Relaxed structures from a DFT study of F on O's site next to Mg on Hf's site in HfZrO4 (Pc); polar orthorhombic phase, Hf and Zr in alternate (001) planes, on the O site with 1 Hf and 2 Zr at a mean 2.11 Å

They can include metastable forms, forms that only their symmetry keeps from distorting, and reference structures, such as a clean host or a free molecule. Many lattices were held, and may come from another functional. Learned potentials proposed many of the starting structures, and made any amorphous part.

A supercell with the defect (1 F, 23 Hf, 1 Mg, 95 O and 24 Zr atoms, net moment 1 μB), relaxed in HSE06:
144
Lattice="-5.2731 -10.1022 5.0861 -5.25 5.0511 -10.1482 5.2808 -5.0511 -10.1641" pbc="T T T"
Zr -0.129 -1.147 -17.798
O -1.415 -4.882 -16.487
O -1.372 0.197 -16.489
O -0.708 -2.199 -15.963
Mg -5.022 -9.082 -15.22
Hf -2.465 -6.262 -15.234
Hf 0.181 -3.874 -15.229
Hf -2.418 -1.172 -15.231
O -1.203 -4.877 -13.963
O -3.805 -0.185 -13.965
O -1.173 0.173 -13.969
O -3.863 -5.275 -13.946
O -1.966 -7.256 -13.431
O -4.552 -2.884 -13.423
O 0.719 -2.872 -13.435
O -1.916 -2.186 -13.426
F -4.572 -7.905 -13.326
Zr -2.709 -8.978 -12.652
Zr -0.159 -6.235 -12.695
Zr -2.779 -3.87 -12.687
Zr 2.499 -3.904 -12.712
Zr -0.138 -1.189 -12.693
Zr -2.781 1.189 -12.676
Zr -5.473 -6.126 -12.626
O 3.809 -4.944 -11.49
O -4.026 -10.282 -11.387
O -1.396 -9.935 -11.399
O -4.051 -5.211 -11.384
O 1.197 -5.207 -11.428
O -1.424 -4.879 -11.41
O -4.035 -0.188 -11.409
O -1.4 0.174 -11.416
O -3.349 -7.901 -10.886
O -0.725 -7.257 -10.889
O -5.972 -7.234 -10.868
O -3.335 -2.848 -10.873
O 2.007 -2.847 -10.882
O -5.976 -2.2 -10.867
O -0.685 -2.201 -10.881
O -3.322 2.165 -10.845
Hf 0.212 -8.904 -10.153
Hf 2.848 -6.204 -10.157
Hf -2.45 -11.299 -10.128
Hf -5.068 -8.916 -10.131
Hf -2.45 -6.233 -10.143
Hf -5.071 -3.852 -10.107
Hf 0.192 -3.878 -10.148
Hf -2.44 -1.172 -10.148
Hf -5.067 1.178 -10.137
O -3.809 -10.274 -8.868
O -1.176 -9.918 -8.895
O -3.806 -5.223 -8.874
O 1.442 -5.231 -8.904
O -6.446 -4.883 -8.881
O -1.173 -4.872 -8.895
O 4.064 -4.875 -8.901
O -3.818 -0.187 -8.882
O -6.451 0.177 -8.878
O -1.188 0.177 -8.896
O 0.717 -7.92 -8.351
O -1.915 -7.234 -8.354
O 3.352 -7.238 -8.356
O 0.749 -2.854 -8.381
O -1.907 -2.19 -8.362
O -1.906 -12.281 -8.318
O -4.543 -7.915 -8.339
O -7.183 -7.236 -8.342
O -4.544 -2.866 -8.332
O -7.182 -2.191 -8.344
O -4.549 2.191 -8.347
Zr -0.122 -11.27 -7.673
Zr -2.773 -8.914 -7.589
Zr 2.498 -8.902 -7.609
Zr -5.419 -6.227 -7.596
Zr -0.137 -6.229 -7.614
Zr -2.77 -3.864 -7.599
Zr 2.522 -3.877 -7.647
Zr -5.428 -1.184 -7.59
Zr -0.15 -1.189 -7.613
Zr -2.789 1.19 -7.61
Zr -8.093 -3.86 -7.542
O -4.053 -10.279 -6.319
O 1.184 -10.29 -6.331
O -1.414 -9.981 -6.324
O -9.243 -5.32 -6.345
O -4.028 -5.239 -6.323
O 1.246 -5.234 -6.346
O -1.395 -4.874 -6.337
O -6.655 -4.849 -6.309
O -4.057 -0.174 -6.33
O -1.411 0.174 -6.348
O -0.726 -12.413 -5.802
O -3.346 -7.913 -5.785
O 1.912 -7.912 -5.789
O -0.727 -7.264 -5.816
O -5.993 -7.24 -5.796
O -3.357 -2.853 -5.799
O 1.926 -2.853 -5.807
O -8.676 -2.819 -5.808
O -5.996 -2.2 -5.777
O -0.719 -2.208 -5.818
O -3.349 2.185 -5.775
Hf -5.107 -8.913 -5.077
Hf 0.18 -8.917 -5.077
Hf -7.743 -6.207 -5.061
Hf -2.447 -6.218 -5.07
Hf -5.079 -3.878 -5.063
Hf 0.204 -3.867 -5.073
Hf -2.448 -1.18 -5.074
Hf -2.504 -11.243 -5.033
O -3.846 -10.269 -3.803
O -1.228 -9.886 -3.811
O -9.064 -5.198 -3.753
O -3.816 -5.224 -3.802
O -6.441 -4.883 -3.788
O -1.181 -4.878 -3.82
O -3.844 -0.199 -3.816
O -1.201 0.183 -3.837
O -1.9 -12.246 -3.251
O -4.568 -7.918 -3.277
O -1.929 -7.22 -3.272
O -4.579 -2.873 -3.259
O 0.711 -2.868 -3.276
O -1.927 -2.193 -3.299
O -7.192 -7.23 -3.245
Zr -2.813 -8.883 -2.529
Zr -5.415 -6.245 -2.514
Zr -0.152 -6.231 -2.534
Zr -2.78 -3.854 -2.526
Zr -0.148 -1.161 -2.511
O -4.048 -10.282 -1.258
O -1.424 -9.909 -1.256
O -1.417 -4.878 -1.258
O -4.052 -5.224 -1.242
O -3.368 -7.889 -0.744
O -5.996 -7.248 -0.701
O -3.359 -2.838 -0.722
O -0.721 -2.217 -0.721
Hf -2.469 -11.282 0.029
Hf -5.091 -8.935 0.002
Hf -2.449 -6.232 0.015
O -3.845 -10.261 1.26
O -3.827 -5.224 1.276
O -4.566 -7.903 1.768
